First-principles data

Within r²SCAN, the (110) surface of Co2P (space group Pnma) is found to have an electron work function of 4.68 eV. The (103) surface of AgCu2AsTe4 (space group I-42m) was studied in r²SCAN, where its electron work function equals 5.06 eV. Within r²SCAN, the (0 0 1) face of Ti4VN4 (space group I4/m, tetragonal) is found to have an electron work function of 2.99 eV. The (10-14) face of Na5Ca2 (space group R-3m, rhombohedral) was studied in r²SCAN, where its electron work function equals 2.85 eV. Within r²SCAN, the (1 0 5) face of Sc4TaRu5 (space group P4/mmm, tetragonal) is found to have an electron work function of 4.14 eV. The (5 1 0) face of Zr3Si (space group P42/n, tetragonal) was studied in r²SCAN, where its electron work function equals 3.53 eV. The (1 0 1) face of La2Pt4Al3 (space group Cmce, orthorhombic) was studied in r²SCAN, where its electron work function equals 3.85 eV. The (100) surface of NbN (space group Fm-3m) was studied in r²SCAN, where its electron work function equals 3.00 eV. In the lab, NbN (Fm-3m) shows a work function of 4.72 eV (MOCVD film, few at.% C and O).